DFT results

Within r2SCAN+rVV10, PrScO₃ (100) [Pnma] on a LaFeO₃ (100) [Pnma] substrate is found to have a work of interfacial separation of 2.90 J m-2, a minimum atom–atom distance between film and substrate of 2.02 Å and an interfacial dipole energy of -0.31 eV.
W (110) bonded to MgGa₂O₄ (001) (spinel structure) was studied in r2SCAN+rVV10 with HSE06 band edges, where its n-SBH equals 1.09 eV.